Task: estimate the r2SCAN, with a whole hole result for CuCoSe2 (No. 111) (element: Cu, hole: whole) (remark: may be 1 to 2 eV off in a magnet with no gap).
Answer: Cu K-edge E0 (first inflection, FCH) 8991.9 eV, Cu K-edge first-peak energy with a full core hole 8999.1 eV and Cu K-edge XAS energy at maximum intensity, E_max (FCH) 8999.1 eV

Q: What does r²SCAN give for Zr6SnSi2 (No. 71)?
A: The atomic volume is 20.7 Å³/atom.

Task: estimate the r²SCAN result for CaIn3Ge4 (No. 7).
Answer: net spin moment 0.00 μ_B/atom

Q: What does r²SCAN give for NiGaAl (No. 216)?
A: The net spin moment is 0.00 μ_B/atom.

Q: What does r2SCAN+U give for Mn2ZrO4 (No. 91)?
A: The net spin moment is 0.00 μ_B/atom.

Task: estimate the r²SCAN result for CaYMgNbO6 (No. 4).
Answer: elastic shear modulus 86 GPa and Young's modulus (Y) 218 GPa

Task: estimate the r²SCAN result for the (101) AgThNTe surface (No. 129).
Answer: surface energy γ 0.81 J m-2

Task: estimate the r2SCAN+rVV10 result for LaMnRuO6 (No. 149).
Answer: heat of formation -2.27 eV/atom

Q: What does r2SCAN+rVV10 give for AgRuS3 (No. 29)?
A: The calculated density is 6.26 g cm⁻³, the formation energy with respect to competing phases is 104 meV/atom, the cohesive energy is 4.20 eV/atom and the electronic DOS g(EF) is 0.02 per eV per atom.

Task: estimate the r²SCAN result for TaCoSi2 (No. 1) (remark: the magnetic order is undecided).
Answer: net spin moment 0.00 μ_B/atom

Q: What does r²SCAN give for SrMoSiO6 (No. 1)?
A: The net spin moment is 0.00 μ_B/atom.

Task: estimate the r2SCAN+DMFT at 600 K with a fixed double counting, paramagnetic result for TaNiB (No. 62) (double counting: fixed, bands: r2scan, kelvin: 600).
Answer: DMFT-calculated electronic gap of the paramagnet 0.0 eV, DMFT mass enhancement 1/Z 1.09, γ per formula unit (DMFT) 0.5 mJ/(mol K²), largest long-lived local moment along one axis in paramagnetic DMFT 0.01 Bohr magnetons and largest DMFT instantaneous local moment m_inst along the spin quantisation axis 1.06 Bohr magnetons

Q: What does r2SCAN+rVV10 give for RhNbF8 (No. 15)?
A: The net spin moment is 0.00 μ_B/atom.

Q: What does r²SCAN give for Ca5Zr3Ge6SiTeO28 (No. 6)?
A: The calculated density is 5.30 g cm⁻³ and the cohesive energy is 5.73 eV/atom.

Task: estimate the PET-OMat, harmonic, on a structure that the potential relaxed and DFT didn't result for MnGeTeO6 (No. 163).
Answer: frequency of the softest zone-centre optic mode with a machine-learning interatomic potential (negative when imaginary) 68 cm^-1, ML-potential frequency of the top Gamma-point phonon excluding the LO shift 692 cm^-1, lowest phonon frequency at cell-doubling wavevectors from a machine-learning potential (negative if imaginary) 45 cm^-1, frequency of the most unstable phonon mode with a machine-learned interatomic potential (negative, or 0 if all modes are stable) 0 cm^-1, upper limit of the phonon spectrum predicted by an ML potential 693 cm^-1 and average phonon frequency from a machine-learning interatomic potential 380 cm^-1

Task: estimate the HSE06+D3 result for La3MoS6 (No. 58).
Answer: net spin moment 0.00 μ_B/atom

Q: What does r2SCAN+rVV10 give for InAlSnO5 (No. 14)?
A: The heat of formation is -2.27 eV/atom.

Q: What does r2SCAN+rVV10 give for Rb2BeC17 (No. 189)?
A: The calculated density is 2.30 g cm⁻³, the formation energy with respect to competing phases is 163 meV/atom and the cohesive energy is 6.74 eV/atom.

Task: estimate the r²SCAN result for double perovskite Ba2MgMoO6.
Answer: elastic shear modulus 82 GPa and Young's modulus (Y) 204 GPa

Task: estimate the r2SCAN+rVV10 result for HfTiSe3 (No. 12).
Answer: atomic volume 22.2 Å³/atom

Q: What does r2SCAN+U give for MnFe3O2(PO4)2 (No. 14)?
A: The calculated density is 4.08 g cm⁻³ and the formation energy with respect to competing phases is 5 meV/atom.

Q: What does r²SCAN give for Na3RhO2 (No. 72) (remark: the magnetic order is undecided)?
A: The largest atom-resolved magnetic moment is 0.80 Bohr magnetons, the volume magnetization μ0M is 0.00 T, the magnitude of the spin polarisation P at the Fermi energy is 0.00 % and the E(lowest non-FM order) − E(FM) is -2 meV per magnetic atom.

Task: estimate the r²SCAN result for ScW2N5 (P-1).
Answer: heat of formation -0.83 eV/atom

Q: What does r2SCAN+U give for MoTcO5 (C2)?
A: The largest atom-resolved magnetic moment is 0.55 Bohr magnetons and the volume magnetization μ0M is 0.00 T.

Task: estimate the HSE result for CaPb(AsO4)2 (No. 119).
Answer: calculated bandgap 1.93 eV

Task: estimate the r²SCAN result for Cs3Fe2Br9 (No. 167).
Answer: calculated density 4.29 g cm⁻³, formation energy with respect to competing phases 14 meV/atom and cohesive energy 3.02 eV/atom

Q: What does HSE give for Cs2BaBr4 (No. 122)?
A: The calculated bandgap is 5.39 eV.

Q: What does r2SCAN+U give for NbWO5 (No. 15)?
A: The atomic volume is 12.2 Å³/atom.

Q: What does HSE06+D3 give for BiCd2Cl7 (P21)?
A: The calculated bandgap is 4.40 eV.

Q: What does r2SCAN+rVV10 give for P2O2Te (No. 1)?
A: The net spin moment is 0.00 μ_B/atom.

Task: estimate the r²SCAN result for Mn3IrB (No. 221).
Answer: largest atom-resolved magnetic moment 2.98 Bohr magnetons, volume magnetization μ0M 0.00 T, magnitude of the spin polarisation P at the Fermi energy 0.00 % and E(lowest non-FM order) − E(FM) -136 meV per magnetic atom

Task: estimate the r²SCAN result for K7Ti7SbTe13 (No. 146) (remark: the magnetic order is undecided).
Answer: net spin moment 0.21 μ_B/atom